At the transition-state theory on RPBE with r2SCAN+rVV10's prefactor level, a single Ni adatom on 3% biaxially tensile-strained Ru(0001) (remark: not checked against measurements) shows a rate per path of hopping in the easiest direction (25 °C) of 3.8e+06 s⁻¹, a rate per path of hopping in the easiest direction (100 °C) of 6.1e+07 s⁻¹, a rate per path of hopping in the easiest direction (250 °C) of 1.5e+09 s⁻¹ and a rate per path of hopping in the easiest direction (400 °C) of 8.5e+09 s⁻¹.
At the ωB97M-V//ωB97X-D3(BJ) level, the gas-phase dissociative ionization e⁻ + NbF5(PMe3) → NbF5⁺ + PMe3 + 2 e⁻ (remark: not checked against measurements) shows a thermochemical threshold energy at 0 K of 14.36 eV.
At the G0W0@ωB97X-D3(BJ)//ωB97X-D3(BJ) level, gaseous SbOBr2 (name: dibromooxoantimony) (remark: not checked against measurements) shows a binding energy of occupied level 19 (counted from the highest, with levels of like energy grouped) of 28.5 eV and a binding energy of occupied level 20 (counted from the highest, with levels of like energy grouped) of 30.5 eV.
According to PBEsol + non-self-consistent spin-orbit coupling on rescaled r2SCAN geometries, a free-standing 0.55 nm thick (001) film of HfSi2 in Cmcm (3 atomic layers) has a density of states at the Fermi level of 0.523 states/(eV atom).
At the DFT-r2SCAN level, interphase-boundary diffusion of N along coincidence-matched Cu(111)/O-terminated α-quartz SiO₂(0001) (commensurate 4:1 interface supercell, rotated 0°, SiO₂ strained 2.8%/2.8%) (remark: this method missed its lab check; an idealized interface; some host atoms leave their sites in the lowest form) shows an activation energy including any defect formation (along [-101]) of 0.72 eV, an activation energy including any defect formation (along [1-21]) of 0.72 eV, an activation energy in the easiest direction minus the bulk's of -0.36 eV and an activation energy in the easiest direction minus the bulk's, plus the segregation energy of -0.99 eV.
According to rev-vdW-DF2, substitutional Rh on the Ni site 3.8 Å below the Ni-terminated δ-Ni₂Si(100) surface (indexed with b < a < c) has a height of Rh above the clean surface's top atoms of -3.68 Å, a displacement of Rh from the lattice site of 0.09 Å, a distance from Rh to the nearest Si of 2.33 Å, a distance from Rh to the nearest Ni of 2.63 Å, a Bader charge of Rh of -0.97 e and a largest displacement of a host atom of 0.14 Å.
According to r2SCAN+rVV10, the band of the O-H stretch of hydrogen-bonded OH bonded to Si (the highest in wavenumber of 3 such; one mode per cell) at the reacting site after the step O-H* + SiMe3(NC4H8) → O-SiMe2(NC4H8)* + CH4 on a-SiO₂ surface at a coverage of 4.1 OH/nm² (lateral cell size 1.5 nm²) (remark: such values missed their lab check in r2SCAN+rVV10; one small patch, and a learned potential made the glass; the product may have lower forms; rough for a hydrogen-bonded group) has an anharmonic wavenumber (Morse estimate) of 3169 cm-1.
According to r2SCAN on HSE06 geometries, the Sc-vacancy pair (ScZr–VO) in monoclinic ZrO₂ (charge +2, spin 1/2, on the O site with 3 Zr at a mean 2.09 Å, about C1 symmetry, nucleus: Zr with 7 O at 2.03 to 2.27 Å, 2.22 Å from the atom with the most spin) (remark: the isotropic part lacks core polarization; in a test radical the isotropic part was over 25% off the all-electron value) has an axial ⁹¹Zr hyperfine coupling b (A∥ = a + 2b) of -0.49 MHz.
According to binary-encounter-Bethe (BEB) theory on G0W0 levels//ωB97X-D3(BJ), gaseous AlH(vinyl) (name: hydrido(vinyl)aluminium) (remark: this method missed its lab check) has a peak total electron-impact ionization cross section of 9.42 Å².
At the rev-vdW-DF2 level, Al(CH3)2 adsorbed on Al/Rh-terminated RhAl(110) precovered with 15.8 Rh per nm² (1.01 nm² cell) (remark: this method missed its lab check on clean surfaces; an adsorbed state may be short-lived) shows a formation energy (against Al(s), CH4(g) and H2(g)) of -0.67 eV and a change in adsorption energy from the clean surface (positive if weaker) of -0.54 eV.
At the DFT-r2SCAN level, the Al-In pair (AlZn–InZn) in zinc-blende ZnSe in No. 216 (charge state 0, Cs symmetry) shows a mean distance from Al to 3 Se neighbours (for the defect's Al, 64-site cell, one k-point) of 2.452 Å and a net spin moment of 0 μB.
At the LAK ΔSCF on r2SCAN geometries level, a Zn atom (neighbours O at 1.99, 2.00 and 2.03 Å; H at 1.73 Å; nearest metal Zn at 2.73 Å; 1.73 Å from the defect) at an O vacancy with one H 2.3 Å away (charge +1; as H on metal; the missing O was bonded to 1 In, 1 Ga and 1 Zn; the metals nearest to the vacant site are In at 2.1 Å, Zn at 2.4 Å, Ga at 3.3 Å, In at 3.5 Å and Zn at 3.7 Å) in amorphous InGaZnO4 of low density (5.24 g/cm³) (remark: not checked against measurements; a learned potential made the glass; includes a lasting rearrangement of the glass; without the cell's charged background, about 0.2 eV higher per unit of positive charge) shows a core-level Zn 2p binding-energy shift (relative to its element's mean in the defect-free film) of 0.31 eV.
At the ωB97X-D3(BJ) level, the gas-phase reaction of RhCl₃ with Si₂H₆ giving the oxidative-addition product Rh(SiH₃)₂Cl₃ (remark: a ground state's spin is unsure; a species has a lower, rearranged form; an atom bridges the metal and another atom in the product; a species is a high-lying triplet, not what would really form) shows a reaction entropy at 298 K and 1 bar of -152.2 J/(mol K) and a zero-point contribution to the reaction enthalpy of 9.8 kJ/mol.
According to DFT-r2SCAN, a Zn atom (bonded to 5 O at 1.97 to 2.17 Å) in a-GaZnO (Ga:Zn = 1:2) (quenched sample no. 3, free of defects) (remark: such values missed their lab check; a learned potential made the glass) has a quadrupole coupling C_Q of ⁶⁷Zn of 28.0 MHz and a field-gradient asymmetry η of 0.75.
According to PBEsol with spin-orbit coupling, an α-In₂Se₃-type AlGaTe₃ monolayer ordered Te-Al-Te-Ga-Te upward (reversed form, fourfold metal above, in the cell of the polar form with fourfold metal below) (remark: not checked against measurements; the polar form is unstable) has a valence band maximum relative to the vacuum above (at 0.26 of the way from Γ to M) of -4.344 eV and a conduction band minimum relative to the vacuum above (at 0.96 of the way from Γ to M) of -3.731 eV.
According to transition-state theory with Eckart tunneling on r2SCAN-D4//ωB97X-D3(BJ), the gas-phase conversion of SiCl₃NH₂ to SiCl₂(NH₂)₂ via protonolysis by NH₃ with release of HCl (remark: the same calculation in ωB97M-V missed its lab check on rates) has a log10 of the rate constant in cm³ molecule⁻¹ s⁻¹ (100 °C, high-pressure limit) of -18.4, a log10 of the rate constant in cm³ molecule⁻¹ s⁻¹ (200 °C, high-pressure limit) of -17.5, a log10 of the rate constant in cm³ molecule⁻¹ s⁻¹ (300 °C, high-pressure limit) of -16.9 and a log10 of the rate constant in cm³ molecule⁻¹ s⁻¹ (400 °C, high-pressure limit) of -16.4.
According to DFT-HSE06, the Al-Ta pair (AlSn–TaSn) in cassiterite (SnO₂) (charge +1, spin 1/2, about Cs symmetry, nucleus: Sn with 6 O at 2.07 to 2.08 Å, 4.6 Å from the atom with the most spin) (remark: the isotropic part lacks core polarization) has an isotropic ¹¹⁹Sn hyperfine coupling a of 16.5 MHz and an axial ¹¹⁹Sn hyperfine coupling b (A∥ = a + 2b) of 0.40 MHz.
According to DFT-r2SCAN, a Cr dopant on a Ti site (CrTi) in anatase TiO₂ (net magnetization 2 μB (q = 0), 3 μB (q = -1)) (remark: the carrier changes its orbital on the way; from an extrapolated curve; such barriers missed their lab check, and real ones can be far lower) has a classical capture barrier from the configuration-coordinate curves (electron capture at charge 0) of 0.00 eV.
According to r2SCAN ΔSCF on r2SCAN+rVV10 geometries, an F atom (bonded to B) of intact adsorbed BF3 on β-Si3N4(0001) with 6.0 OH and 6.0 NH per nm² (coverage 0.67 per nm²) (remark: its lab check passed, but had no case like this; the surface is metastable, as it has a lower form; a bond of the surface opens) has a core-level F 1s binding energy (from the vacuum level of the adsorbate-free surface, calibrated to one measured line) of 690.77 eV.
According to PBE0-D3(BJ)/SMD//B3LYP-D4, HF₂⁻-mediated Sn–O bond scission in the SnO₂ model cluster Sn(OH)₃-OSn(OH)₃ in water (plus 6 explicit H2O, etchant conc. 1 M, route beginning with attachment of the incoming group to the metal) (remark: this method missed its lab check; no saddle was found, so a constrained structure stands in for it; includes the metal's uptake of water; the metal may hold too few waters; forms with a further bridge, which can be much lower, were left out) has a Gibbs energy of the fourth transition state relative to the separated reactants (Sn-O breaks, 25 °C) of -86.5 kJ/mol.
According to r2SCAN-D4//ωB97X-D3(BJ), the product complex of the gas-phase protolysis IrF₆ + CH₃C(O)OH → Ir(CH₃C(O)O)F₅ + HF (spin-3/2 state) (remark: not checked against measurements; strong spin-orbit coupling is left out) has an enthalpy at 298 K relative to the separated reactants of 17.5 kJ/mol.
According to RPBE//r2SCAN+rVV10, the reaction Br(surface) + 1/2 F2(g) → F(surface) + 1/2 Br2(g) on Si(100)-(2×1), with one Br on each dimer atom, after replacing 5.1 Br per nm² by F (1.18 nm² cell) (remark: r2SCAN+rVV10 missed its lab check on metals) has a mean reaction energy (from zero up to this coverage) of -2.50 eV.
At the DFT-PBEsol level, perovskite BaZrO3 with 1 In for Zr and 1 interstitial H in 8 formula units (lowest arrangement found, stress-free, space group Pm, pseudocubic axes a ≤ b ≤ c) (remark: not checked against measurements; includes local shifts around the defects) shows a mean polar displacement of Zr along a of 0.005 Å, a mean polar displacement of Zr along b of 0.023 Å, a mean polar displacement of Zr along c of 0.000 Å and an ionic polarization from formal charges of 1.3 μC/cm².
According to DFT-r2SCAN, substitutional Zn on the Ga site at a pure-screw threading dislocation (b = c) in gallium nitride GaN in No. 186 (screw dislocation, b = [0001], line parallel to b, lowest-energy core configuration found, 1 defect per 10.4 Å of dislocation length) (remark: this method missed its lab check in Si) has a binding energy to the dislocation (positive if they attract, Fermi level 1.02 eV above the valence band) of 1.39 eV and a binding energy to the dislocation (positive if they attract, Fermi level 2.25 eV above the valence band) of 0.70 eV.